r2SCAN+rVV10 predicts that scheelite-type yttrium orthovanadate has a shear modulus of 66 GPa and a Young's modulus E of 173 GPa. Experiment gives YVO4 (I41/amd) a Young's modulus of 133 GPa.